Simulation summary

1. (11-20) Co2Pd3Ni2 surface in R3m, No. 160, film thickness 5.2 Å: r²SCAN net spin moment 0.96 μB/atom
2. Sc4AgZn2In in R-3m, Sn substituting for Zn, 1 in 8: r²SCAN+SOC density of states N(E) averaged over approximately EF ± 0.4 eV 0.735 states/eV per atom
3. (100) BaMnPF surface in P4/nmm, No. 129, film thickness 5.9 Å: HSE06 net spin moment 0.98 μB/atom
4. (110) CaInClBr2 surface in Cmcm, No. 63, film thickness 12.2 Å: HISS (remark: doubtful: it includes the strain energy of another functional's geometry) E_surf 0.24 J/m²
5. Ta3NbAu8 in Immm, No. 71: PET-OMat-S (machine-learned potential) mean atomic volume 17.5 A^3/atom
6. Pt2AgSe3 in P-3m1, No. 164: SOGGA Voigt–Reuss–Hill shear modulus 24.11 GPa, polycrystalline Young's modulus (Hill) 65.17 GPa, C11 122.0 GPa, C12 55.05 GPa, C13 58.14 GPa, C33 83.08 GPa
7. Co3Cu in P4/mmm, (110) surface, 3.5 Å film: PBEsol+SOC E_surf 2.50 J/m²
8. LaCuZnGa2 in I-4m2, (100) surface, 6.4 Å film: LDA vacuum work function 3.93 eV
9. (010) AuSn4Sb surface in C2/c, No. 15, film thickness 8.7 Å: PBEsol vacuum work function 4.60 eV
10. (100) LaPt3Sb surface in I4mm, No. 107, film thickness 12.5 Å: HSE06 density of states N(E) averaged over approximately EF ± 0.2 eV 0.395 states/eV per atom
11. SnSiGe2Se8 in C2: GLLB-SC hole effective mass (harmonic mean over directions) 0.670 m_0
12. Y2PdGa in Fm-3m, No. 225: r²SCAN density of states N(E) averaged over approximately EF ± 0.4 eV 0.567 states/eV per atom
13. CaAuZn3, (100)-oriented film, around 8 angstroms thick, outermost gold swapped out for platinum: PBEsol average nearest-neighbor distance ⟨dNN⟩ 2.614 Å, vertical height h between the lowest and highest atoms 6.492 Å, distance from a substituent to the closest unsubstituted atom of the slab 2.494 Å
14. chalcopyrite CdSiAs2 in I-42d, No. 122, rhodium substituting for cadmium (RhCd), sublattice concentration 1/8: HSE06 theoretical HOMO-LUMO energy gap ΔEHL 0.000 eV
15. (100) ScRhCu2 surface in I4/mmm, No. 139, film thickness 7.3 Å: PBEsol E_surf 1.98 J/m²
16. (010) Hf2NiGe2 surface in C2/m, No. 12, film thickness 5.9 Å: LDA vacuum work function 4.27 eV
17. Ti2Ta4Nb in P-1, No. 2: PET-MAD-S 1.6 (machine-learned potential) mean atomic volume 17.9 A^3/atom
18. K2MgCoH6 in P-3, No. 147, neutral missing potassium atom (VK), supercell size: 30 atoms, reference: pure elements: BLYP (remark: doubtful: it includes the strain energy of another functional's geometry) E_f 0.34 eV
19. (110) Ti4MnRh3 surface in P4/mmm, No. 123, film thickness 10.5 Å: PBEsol E_surf 2.36 J/m²
20. (101) Ti3PdNi2 surface in P4/mmm, No. 123, film thickness 10.8 Å: vdW-DF2 density of states N(E) averaged over approximately EF ± 0.2 eV 1.218 states/eV per atom
21. Hf2TeSe7 in Pm: PBEsol mean atomic volume 24.5 A^3/atom
22. (100) CaMnSb2 surface in P4/nmm, No. 129, film thickness 10.7 Å: PBEsol (remark: not the ground state) E_surf 0.82 J/m²
23. CsCl-type PdAl: PET-OMAD-S (machine-learned potential) Voigt–Reuss–Hill shear modulus 53.39 GPa, polycrystalline Young's modulus (Hill) 143.5 GPa, C11 190.7 GPa, C12 134.9 GPa, C44 82.28 GPa, Hill-averaged Poisson ratio 0.344
24. In2SbSe in C2/m, No. 12: r²SCAN theoretical E_gap 0.00 eV